Relaxed structures from a DFT study of Cu substituting for Si at the Σ9 (221)[1-10] symmetric tilt grain boundary in fluorite CoSi2

They can include metastable forms and reference structures, such as a clean host or a free molecule. Learned potentials proposed many of the starting structures, and made any amorphous part.

A slab (84 Co, 1 Cu and 167 Si atoms), relaxed in r2SCAN with the first 42 atoms held:
252
Lattice="11.276 0 0 0 11.276 0 0 0 37.57" pbc="T T F"
Si 0.838 6.887 16.794
Si 4.597 6.887 16.794
Si 8.356 6.887 16.794
Si 2.748 1.218 16.913
Si 6.507 1.218 16.913
Si 10.266 1.218 16.913
Co 0.875 2.453 17.428
Co 4.633 2.453 17.428
Co 8.392 2.453 17.428
Si 2.754 3.601 17.701
Si 6.513 3.601 17.701
Si 10.271 3.601 17.701
Si 0.875 9.292 17.97
Si 4.634 9.292 17.97
Si 8.392 9.292 17.97
Co 2.731 10.625 18.199
Co 6.49 10.625 18.199
Co 10.249 10.625 18.199
Si 0.838 0.519 18.541
Si 4.596 0.519 18.541
Si 8.355 0.519 18.541
Si 1.045 6.157 19.025
Si 4.804 6.157 19.025
Si 8.562 6.157 19.025
Co 2.91 4.987 19.367
Co 6.669 4.987 19.367
Co 10.427 4.987 19.367
Si 1.008 3.654 19.596
Si 4.766 3.654 19.596
Si 8.525 3.654 19.596
Si 2.888 9.239 19.865
Si 6.646 9.239 19.865
Si 10.405 9.239 19.865
Co 1.008 8.091 20.138
Co 4.767 8.091 20.138
Co 8.525 8.091 20.138
Si 2.893 6.856 20.653
Si 6.652 6.856 20.653
Si 10.41 6.856 20.653
Si 1.044 1.249 20.772
Si 4.803 1.249 20.772
Si 8.562 1.249 20.772
Si 2.748 5.024 6.491
Si 6.506 5.024 6.491
Si 10.265 5.024 6.491
Co 0.868 6.328 6.803
Co 4.627 6.328 6.803
Co 8.385 6.328 6.803
Si 2.748 7.515 7.315
Si 6.506 7.515 7.316
Si 10.265 7.515 7.316
Si 0.868 1.932 7.374
Si 4.626 1.932 7.374
Si 8.385 1.932 7.374
Co 2.746 3.15 7.701
Co 6.505 3.15 7.701
Co 10.264 3.15 7.701
Si 0.867 4.426 8.098
Si 4.625 4.426 8.098
Si 8.384 4.426 8.098
Si 2.746 10.045 8.155
Si 6.505 10.045 8.155
Si 10.264 10.045 8.155
Co 0.866 11.248 8.526
Co 4.625 11.248 8.526
Co 8.384 11.248 8.526
Si 2.746 1.25 8.993
Si 6.505 1.25 8.992
Si 10.263 1.25 8.993
Si 0.869 6.908 9.006
Si 4.627 6.908 9.006
Si 8.386 6.908 9.006
Co 2.748 8.148 9.487
Co 6.506 8.148 9.487
Co 10.265 8.148 9.487
Si 2.746 3.778 9.894
Si 6.504 3.778 9.894
Si 10.263 3.778 9.894
Si 0.867 9.398 9.897
Si 4.626 9.398 9.897
Si 8.384 9.398 9.897
Co 0.866 5.031 10.329
Co 4.624 5.031 10.329
Co 8.383 5.031 10.329
Si 0.864 0.62 10.74
Si 4.622 0.62 10.74
Si 8.381 0.62 10.74
Si 2.744 6.264 10.802
Si 6.502 6.264 10.802
Si 10.261 6.264 10.802
Co 2.742 1.88 11.198
Co 6.501 1.88 11.197
Co 10.259 1.88 11.197
Si 0.861 3.137 11.651
Si 4.62 3.137 11.651
Si 8.379 3.137 11.651
Si 2.741 8.77 11.697
Si 6.499 8.77 11.697
Si 10.258 8.77 11.697
Co 0.862 10.028 12.105
Co 4.62 10.028 12.105
Co 8.379 10.028 12.105
Si 2.741 0.001 12.517
Si 6.5 0.001 12.517
Si 10.258 0.001 12.517
Si 0.86 5.641 12.553
Si 4.619 5.641 12.553
Si 8.377 5.641 12.553
Co 2.739 6.887 13.025
Co 6.497 6.887 13.025
Co 10.256 6.887 13.025
Si 2.738 2.519 13.41
Si 6.497 2.519 13.409
Si 10.255 2.519 13.409
Si 0.858 8.155 13.439
Si 4.616 8.155 13.439
Si 8.375 8.155 13.439
Co 0.857 3.772 13.885
Co 4.616 3.771 13.885
Co 8.374 3.771 13.885
Si 0.859 10.637 14.316
Si 4.618 10.638 14.316
Si 8.377 10.637 14.316
Si 2.734 5.017 14.364
Si 6.493 5.017 14.364
Si 10.251 5.017 14.364
Co 2.738 0.627 14.717
Co 6.497 0.627 14.717
Co 10.255 0.627 14.717
Si 0.858 1.861 15.167
Si 4.617 1.861 15.167
Si 8.376 1.861 15.167
Si 2.727 7.503 15.214
Si 6.485 7.503 15.214
Si 10.244 7.503 15.214
Co 0.852 8.763 15.686
Co 4.61 8.763 15.686
Co 8.369 8.763 15.686
Si 2.732 10.016 16.049
Si 6.491 10.016 16.049
Si 10.25 10.016 16.049
Si 0.855 4.339 16.059
Si 4.613 4.339 16.059
Si 8.372 4.339 16.059
Co 2.723 5.628 16.663
Co 6.481 5.628 16.666
Co 10.239 5.628 16.664
Co 2.92 11.269 20.908
Co 6.681 11.268 20.897
Co 10.438 11.268 20.894
Si 2.907 4.374 21.518
Si 6.667 4.377 21.517
Si 10.428 4.378 21.519
Si 1.032 9.977 21.504
Si 4.789 9.978 21.503
Si 8.548 9.976 21.506
Co 1.032 3.124 21.883
Co 4.791 3.123 21.877
Co 8.55 3.127 21.877
Si 10.435 1.867 22.349
Si 2.918 1.867 22.368
Si 6.676 1.867 22.352
Si 1.026 7.497 22.398
Si 4.784 7.495 22.397
Si 8.546 7.497 22.401
Co 2.903 6.261 22.843
Co 6.666 6.264 22.847
Co 10.427 6.262 22.852
Si 4.786 4.997 23.249
Si 2.915 10.666 23.212
Si 6.673 10.658 23.201
Si 10.431 10.655 23.198
Si 1.03 4.992 23.274
Si 8.546 5.001 23.251
Co 1.036 9.412 23.675
Co 4.794 9.409 23.672
Co 8.552 9.41 23.682
Si 1.04 2.521 24.131
Si 4.791 2.521 24.123
Si 8.555 2.524 24.121
Si 2.913 8.153 24.148
Si 6.673 8.154 24.157
Si 10.432 8.157 24.153
Co 6.677 1.256 24.542
Co 10.431 1.251 24.535
Co 2.917 1.266 24.576
Si 1.033 0.01 24.992
Si 4.799 0.006 24.989
Si 8.555 0.005 25.009
Si 2.907 5.629 25.039
Si 6.662 5.637 25.045
Si 10.445 5.635 25.055
Co 1.053 4.369 25.498
Co 4.775 4.384 25.454
Co 8.55 4.396 25.463
Si 6.678 3.137 25.866
Si 10.429 3.135 25.857
Si 4.794 8.75 25.891
Si 1.043 8.767 25.901
Si 8.552 8.776 25.914
Si 2.914 3.107 25.98
Co 2.917 7.496 26.355
Co 6.675 7.509 26.373
Co 10.438 7.526 26.364
Si 2.922 0.64 26.797
Si 6.681 0.637 26.766
Si 10.435 0.631 26.762
Si 1.032 6.255 26.834
Si 4.799 6.254 26.833
Si 8.563 6.265 26.831
Co 4.806 10.64 27.189
Co 1.045 10.67 27.205
Co 8.555 10.675 27.241
Si 4.803 3.778 27.599
Si 2.921 9.405 27.632
Si 1.051 3.761 27.712
Si 8.556 3.795 27.678
Si 6.686 9.411 27.664
Si 10.439 9.424 27.668
Co 10.42 2.525 28.049
Co 6.666 2.539 28.087
Co 2.958 2.494 28.271
Si 4.822 1.216 28.466
Si 1.025 1.284 28.507
Si 8.555 1.29 28.546
Si 2.924 6.873 28.565
Si 6.683 6.899 28.585
Si 10.432 6.926 28.577
Co 1.011 5.641 29.062
Co 4.806 5.585 29.066
Co 8.582 5.646 29.06
Si 10.437 4.394 29.42
Si 2.847 4.463 29.45
Si 6.748 4.46 29.436
Si 1.06 10.073 29.425
Si 4.792 10.064 29.425
Si 8.558 10.081 29.465
Co 2.926 8.791 29.823
Co 6.671 8.818 29.872
Co 10.453 8.836 29.878
Cu 4.774 3.209 30.038
Si 10.447 1.894 30.249
Si 1.056 7.595 30.19
Si 4.793 7.583 30.175
Si 8.565 7.597 30.208
Si 6.725 1.874 30.326
Co 4.735 0.75 30.64
Co 1.116 0.711 30.66
Co 8.576 0.7 30.734
Si 2.952 10.684 30.993
Si 6.603 10.756 31.027
Si 10.524 10.774 31.031

A slab (84 Co, 1 Cu and 167 Si atoms), relaxed in r2SCAN with the first 42 atoms held:
252
Lattice="11.276 0 0 0 11.276 0 0 0 37.57" pbc="T T F"
Si 0.838 6.887 16.794
Si 4.597 6.887 16.794
Si 8.356 6.887 16.794
Si 2.748 1.218 16.913
Si 6.507 1.218 16.913
Si 10.266 1.218 16.913
Co 0.875 2.453 17.428
Co 4.633 2.453 17.428
Co 8.392 2.453 17.428
Si 2.754 3.601 17.701
Si 6.513 3.601 17.701
Si 10.271 3.601 17.701
Si 0.875 9.292 17.97
Si 4.634 9.292 17.97
Si 8.392 9.292 17.97
Co 2.731 10.625 18.199
Co 6.49 10.625 18.199
Co 10.249 10.625 18.199
Si 0.838 0.519 18.541
Si 4.596 0.519 18.541
Si 8.355 0.519 18.541
Si 1.045 6.157 19.025
Si 4.804 6.157 19.025
Si 8.562 6.157 19.025
Co 2.91 4.987 19.367
Co 6.669 4.987 19.367
Co 10.427 4.987 19.367
Si 1.008 3.654 19.596
Si 4.766 3.654 19.596
Si 8.525 3.654 19.596
Si 2.888 9.239 19.865
Si 6.646 9.239 19.865
Si 10.405 9.239 19.865
Co 1.008 8.091 20.138
Co 4.767 8.091 20.138
Co 8.525 8.091 20.138
Si 2.893 6.856 20.653
Si 6.652 6.856 20.653
Si 10.41 6.856 20.653
Si 1.044 1.249 20.772
Si 4.803 1.249 20.772
Si 8.562 1.249 20.772
Si 2.748 5.024 6.491
Si 6.506 5.024 6.49
Si 10.265 5.024 6.491
Co 0.867 6.327 6.803
Co 4.626 6.327 6.803
Co 8.385 6.327 6.803
Si 2.747 7.515 7.315
Si 6.506 7.515 7.316
Si 10.265 7.515 7.315
Si 0.867 1.932 7.374
Si 4.626 1.931 7.374
Si 8.385 1.931 7.374
Co 2.746 3.149 7.701
Co 6.505 3.149 7.701
Co 10.263 3.149 7.701
Si 0.867 4.425 8.098
Si 4.625 4.425 8.098
Si 8.384 4.425 8.098
Si 2.746 10.045 8.155
Si 6.505 10.044 8.155
Si 10.263 10.045 8.155
Co 0.866 11.248 8.526
Co 4.625 11.248 8.526
Co 8.383 11.248 8.526
Si 2.746 1.25 8.993
Si 6.504 1.25 8.993
Si 10.263 1.25 8.993
Si 0.868 6.908 9.006
Si 4.627 6.908 9.006
Si 8.386 6.908 9.006
Co 2.748 8.147 9.487
Co 6.506 8.147 9.487
Co 10.265 8.147 9.487
Si 2.745 3.777 9.894
Si 6.504 3.777 9.894
Si 10.263 3.777 9.894
Si 0.867 9.398 9.897
Si 4.625 9.398 9.897
Si 8.384 9.398 9.897
Co 0.865 5.031 10.329
Co 4.624 5.031 10.329
Co 8.383 5.031 10.329
Si 0.864 0.62 10.74
Si 4.622 0.62 10.74
Si 8.381 0.62 10.74
Si 2.744 6.264 10.802
Si 6.502 6.264 10.802
Si 10.261 6.264 10.802
Co 2.742 1.88 11.197
Co 6.5 1.88 11.197
Co 10.259 1.88 11.197
Si 0.861 3.137 11.651
Si 4.62 3.137 11.651
Si 8.379 3.137 11.651
Si 2.741 8.77 11.697
Si 6.499 8.77 11.697
Si 10.258 8.77 11.697
Co 0.862 10.028 12.105
Co 4.62 10.028 12.105
Co 8.379 10.028 12.105
Si 2.741 0.001 12.517
Si 6.499 0.001 12.517
Si 10.258 0.001 12.517
Si 0.86 5.641 12.553
Si 4.619 5.641 12.553
Si 8.377 5.641 12.553
Co 2.739 6.886 13.025
Co 6.497 6.886 13.025
Co 10.256 6.886 13.025
Si 2.738 2.519 13.41
Si 6.497 2.519 13.409
Si 10.255 2.519 13.41
Si 0.857 8.155 13.439
Si 4.616 8.155 13.439
Si 8.374 8.155 13.439
Co 0.857 3.772 13.885
Co 4.615 3.771 13.885
Co 8.374 3.771 13.885
Si 0.859 10.637 14.316
Si 4.617 10.637 14.316
Si 8.376 10.637 14.316
Si 2.734 5.017 14.364
Si 6.493 5.017 14.364
Si 10.251 5.017 14.364
Co 2.738 0.627 14.717
Co 6.497 0.627 14.717
Co 10.255 0.627 14.717
Si 0.858 1.861 15.167
Si 4.617 1.861 15.167
Si 8.375 1.861 15.167
Si 2.726 7.503 15.214
Si 6.485 7.503 15.214
Si 10.244 7.503 15.214
Co 0.851 8.762 15.685
Co 4.61 8.763 15.686
Co 8.369 8.763 15.686
Si 2.732 10.016 16.049
Si 6.491 10.015 16.049
Si 10.25 10.016 16.049
Si 0.854 4.339 16.059
Si 4.613 4.339 16.059
Si 8.371 4.339 16.059
Co 2.722 5.629 16.665
Co 6.481 5.629 16.666
Co 10.239 5.628 16.664
Co 2.92 11.268 20.898
Co 6.679 11.268 20.894
Co 10.438 11.268 20.899
Si 2.913 4.377 21.516
Si 6.668 4.376 21.519
Si 10.423 4.378 21.516
Si 1.031 9.974 21.514
Si 4.788 9.977 21.502
Si 8.549 9.976 21.503
Co 1.032 3.127 21.872
Co 4.79 3.124 21.882
Co 8.551 3.124 21.883
Si 2.916 1.866 22.352
Si 6.676 1.866 22.351
Si 10.437 1.866 22.353
Si 1.027 7.506 22.404
Si 4.789 7.493 22.399
Si 8.54 7.493 22.4
Co 2.912 6.266 22.845
Co 10.42 6.268 22.845
Co 6.666 6.254 22.857
Si 1.029 5.007 23.231
Si 2.913 10.656 23.199
Si 6.671 10.651 23.194
Si 10.431 10.657 23.201
Si 4.785 4.992 23.274
Si 8.55 4.992 23.275
Co 1.035 9.417 23.702
Co 4.792 9.408 23.673
Co 8.553 9.409 23.674
Si 1.036 2.524 24.111
Si 4.795 2.511 24.124
Si 8.553 2.511 24.125
Si 6.672 8.152 24.149
Si 2.913 8.155 24.159
Si 10.43 8.155 24.16
Co 2.913 1.25 24.544
Co 6.674 1.246 24.54
Co 10.435 1.25 24.545
Si 1.036 0.004 25.023
Si 2.925 5.651 25.045
Si 10.422 5.652 25.045
Si 4.797 11.273 25.004
Si 8.552 11.274 25.006
Si 6.673 5.604 25.058
Co 1.036 4.412 25.425
Co 4.775 4.354 25.495
Co 8.574 4.354 25.496
Si 2.899 3.114 25.899
Si 6.676 3.119 25.879
Si 10.451 3.114 25.9
Si 4.801 8.763 25.901
Si 8.549 8.764 25.902
Si 1.038 8.85 25.951
Co 2.903 7.534 26.377
Co 6.676 7.506 26.353
Co 10.45 7.535 26.377
Si 2.953 0.604 26.744
Si 10.402 0.604 26.746
Si 6.677 0.616 26.761
Si 4.793 6.248 26.815
Si 8.56 6.249 26.816
Si 1.038 6.273 26.823
Co 4.809 10.656 27.224
Co 8.546 10.656 27.226
Co 1.04 10.81 27.313
Si 1.039 3.814 27.556
Si 4.708 3.68 27.691
Si 8.644 3.68 27.692
Si 2.933 9.412 27.663
Si 6.678 9.388 27.681
Si 10.423 9.413 27.665
Co 2.68 2.369 28.146
Co 10.672 2.37 28.148
Co 6.677 2.5 28.09
Si 4.772 1.259 28.538
Si 8.583 1.26 28.54
Si 2.919 6.871 28.568
Si 6.677 6.852 28.552
Si 10.435 6.871 28.568
Co 1.039 5.565 29.043
Co 4.8 5.57 29.019
Co 8.553 5.571 29.02
Si 2.973 4.438 29.437
Si 6.677 4.392 29.38
Si 10.38 4.439 29.436
Si 1.039 9.895 29.372
Si 4.814 10.037 29.446
Si 8.541 10.037 29.447
Co 1.041 0.789 29.756
Co 6.677 8.743 29.875
Co 2.919 8.76 29.877
Co 10.436 8.76 29.878
Cu 1.038 3.24 30.034
Si 1.04 7.519 30.197
Si 4.809 7.514 30.191
Si 8.545 7.514 30.192
Si 6.678 1.813 30.251
Si 2.982 1.862 30.353
Si 10.374 1.857 30.352
Co 4.796 0.673 30.732
Co 8.559 0.672 30.733
Si 2.808 10.783 30.852
Si 10.547 10.78 30.857
Si 6.676 10.653 31.056

A slab (84 Co and 168 Si atoms), relaxed in r2SCAN with the first 42 atoms held:
252
Lattice="11.276 0 0 0 11.276 0 0 0 37.57" pbc="T T F"
Si 0.838 6.887 16.794
Si 4.597 6.887 16.794
Si 8.356 6.887 16.794
Si 2.748 1.218 16.913
Si 6.507 1.218 16.913
Si 10.266 1.218 16.913
Co 0.875 2.453 17.428
Co 4.633 2.453 17.428
Co 8.392 2.453 17.428
Si 2.754 3.601 17.701
Si 6.513 3.601 17.701
Si 10.271 3.601 17.701
Si 0.875 9.292 17.97
Si 4.634 9.292 17.97
Si 8.392 9.292 17.97
Co 2.731 10.625 18.199
Co 6.49 10.625 18.199
Co 10.249 10.625 18.199
Si 0.838 0.519 18.541
Si 4.596 0.519 18.541
Si 8.355 0.519 18.541
Si 1.045 6.157 19.025
Si 4.804 6.157 19.025
Si 8.562 6.157 19.025
Co 2.91 4.987 19.367
Co 6.669 4.987 19.367
Co 10.427 4.987 19.367
Si 1.008 3.654 19.596
Si 4.766 3.654 19.596
Si 8.525 3.654 19.596
Si 2.888 9.239 19.865
Si 6.646 9.239 19.865
Si 10.405 9.239 19.865
Co 1.008 8.091 20.138
Co 4.767 8.091 20.138
Co 8.525 8.091 20.138
Si 2.893 6.856 20.653
Si 6.652 6.856 20.653
Si 10.41 6.856 20.653
Si 1.044 1.249 20.772
Si 4.803 1.249 20.772
Si 8.562 1.249 20.772
Si 2.748 5.024 6.491
Si 6.506 5.024 6.491
Si 10.265 5.023 6.491
Co 0.868 6.327 6.803
Co 4.626 6.327 6.803
Co 8.385 6.327 6.803
Si 2.747 7.514 7.316
Si 6.506 7.515 7.316
Si 10.265 7.514 7.315
Si 0.867 1.932 7.374
Si 4.626 1.931 7.374
Si 8.385 1.931 7.374
Co 2.746 3.149 7.701
Co 6.505 3.149 7.702
Co 10.263 3.149 7.701
Si 0.867 4.425 8.098
Si 4.625 4.425 8.098
Si 8.384 4.425 8.098
Si 2.746 10.045 8.156
Si 6.505 10.045 8.155
Si 10.263 10.045 8.156
Co 0.866 11.248 8.526
Co 4.625 11.248 8.526
Co 8.383 11.248 8.526
Si 2.746 1.25 8.993
Si 6.504 1.25 8.993
Si 10.263 1.25 8.993
Si 0.868 6.908 9.006
Si 4.627 6.908 9.006
Si 8.386 6.908 9.006
Co 2.748 8.148 9.487
Co 6.506 8.147 9.487
Co 10.265 8.148 9.486
Si 2.745 3.778 9.894
Si 6.504 3.777 9.894
Si 10.263 3.777 9.894
Si 0.867 9.398 9.897
Si 4.625 9.398 9.897
Si 8.384 9.398 9.897
Co 0.865 5.031 10.329
Co 4.624 5.031 10.329
Co 8.383 5.031 10.329
Si 0.864 0.62 10.74
Si 4.622 0.62 10.74
Si 8.381 0.62 10.74
Si 2.744 6.264 10.802
Si 6.502 6.264 10.802
Si 10.261 6.264 10.802
Co 2.742 1.88 11.198
Co 6.5 1.88 11.198
Co 10.259 1.88 11.198
Si 0.861 3.137 11.652
Si 4.62 3.137 11.652
Si 8.379 3.137 11.652
Si 2.74 8.77 11.697
Si 6.499 8.77 11.697
Si 10.258 8.77 11.697
Co 0.862 10.028 12.105
Co 4.62 10.028 12.105
Co 8.379 10.028 12.105
Si 2.741 0.001 12.517
Si 6.499 0.001 12.517
Si 10.258 0.001 12.517
Si 0.86 5.641 12.553
Si 4.619 5.641 12.553
Si 8.377 5.641 12.553
Co 2.739 6.886 13.025
Co 6.497 6.887 13.026
Co 10.256 6.887 13.025
Si 2.738 2.519 13.41
Si 6.497 2.519 13.41
Si 10.255 2.519 13.41
Si 0.857 8.155 13.439
Si 4.616 8.155 13.439
Si 8.374 8.155 13.439
Co 0.857 3.772 13.885
Co 4.615 3.772 13.886
Co 8.374 3.772 13.886
Si 0.859 10.637 14.316
Si 4.617 10.637 14.316
Si 8.376 10.637 14.316
Si 2.734 5.017 14.365
Si 6.493 5.017 14.365
Si 10.251 5.017 14.364
Co 2.738 0.627 14.717
Co 6.497 0.627 14.717
Co 10.255 0.627 14.717
Si 0.858 1.861 15.167
Si 4.617 1.861 15.167
Si 8.375 1.861 15.167
Si 2.726 7.503 15.214
Si 6.485 7.503 15.214
Si 10.244 7.503 15.214
Co 0.851 8.762 15.685
Co 4.61 8.763 15.686
Co 8.369 8.763 15.686
Si 2.732 10.016 16.049
Si 6.491 10.015 16.049
Si 10.25 10.016 16.049
Si 0.854 4.339 16.059
Si 4.613 4.339 16.059
Si 8.371 4.339 16.059
Co 2.722 5.629 16.666
Co 6.481 5.629 16.668
Co 10.239 5.629 16.666
Co 2.92 11.265 20.901
Co 6.679 11.263 20.904
Co 10.44 11.265 20.903
Si 2.915 4.381 21.518
Si 6.668 4.378 21.518
Si 10.421 4.382 21.517
Si 1.031 9.972 21.521
Si 4.788 9.974 21.511
Si 8.55 9.974 21.512
Co 1.033 3.129 21.868
Co 4.793 3.126 21.88
Co 8.55 3.127 21.881
Si 2.917 1.867 22.345
Si 10.436 1.867 22.346
Si 6.677 1.863 22.351
Si 1.027 7.511 22.406
Si 4.789 7.495 22.399
Si 8.541 7.496 22.4
Co 2.913 6.273 22.847
Co 10.419 6.274 22.848
Co 6.666 6.258 22.854
Si 1.029 5.013 23.215
Si 6.672 10.643 23.206
Si 2.913 10.652 23.203
Si 10.431 10.653 23.205
Si 4.786 4.995 23.267
Si 8.549 4.996 23.268
Co 1.035 9.415 23.715
Co 4.785 9.398 23.687
Co 8.559 9.398 23.689
Si 1.036 2.518 24.104
Si 4.8 2.513 24.121
Si 8.549 2.514 24.122
Si 2.908 8.145 24.19
Si 10.437 8.146 24.192
Si 6.672 8.15 24.155
Co 6.674 1.244 24.54
Co 2.921 1.251 24.529
Co 10.428 1.252 24.531
Si 1.036 0.019 25.023
Si 2.925 5.654 25.045
Si 10.422 5.655 25.046
Si 4.793 11.273 25.008
Si 8.557 11.274 25.01
Si 6.674 5.612 25.054
Co 1.037 4.421 25.397
Co 4.779 4.366 25.485
Co 8.57 4.367 25.486
Si 2.913 3.112 25.887
Si 6.676 3.121 25.873
Si 10.438 3.113 25.887
Si 4.784 8.745 25.915
Si 8.567 8.747 25.917
Si 1.038 8.835 25.961
Co 2.883 7.502 26.426
Co 6.676 7.503 26.357
Co 10.469 7.503 26.427
Si 2.94 0.611 26.742
Si 10.414 0.612 26.745
Si 6.677 0.618 26.762
Si 4.792 6.245 26.822
Si 8.56 6.246 26.825
Si 1.038 6.225 26.885
Co 4.809 10.644 27.221
Co 8.547 10.645 27.224
Co 1.04 10.764 27.28
Si 1.038 3.767 27.461
Si 4.724 3.712 27.683
Si 8.628 3.713 27.684
Si 2.922 9.414 27.68
Si 6.678 9.389 27.681
Si 10.434 9.415 27.683
Co 2.778 2.427 28.12
Co 10.575 2.43 28.121
Co 6.677 2.511 28.086
Si 4.786 1.25 28.524
Si 8.57 1.251 28.526
Si 2.887 6.837 28.63
Si 10.467 6.837 28.631
Si 6.677 6.875 28.556
Co 4.815 5.613 29.035
Co 8.539 5.614 29.037
Co 1.038 5.402 29.178
Si 6.677 4.393 29.367
Si 1.039 9.993 29.388
Si 4.809 10.042 29.441
Si 8.547 10.042 29.443
Si 3.119 4.377 29.614
Si 10.236 4.377 29.614
Si 1.04 3.149 29.755
Co 2.901 8.789 29.895
Co 6.678 8.754 29.882
Co 10.454 8.789 29.898
Co 1.04 0.942 29.989
Si 6.678 1.825 30.229
Si 1.04 7.523 30.228
Si 4.801 7.554 30.199
Si 8.556 7.554 30.201
Si 3.114 2.002 30.391
Si 10.242 2 30.391
Co 4.825 0.655 30.735
Co 8.529 0.655 30.737
Si 2.8 10.863 30.857
Si 10.556 10.862 30.86
Si 6.677 10.649 31.065
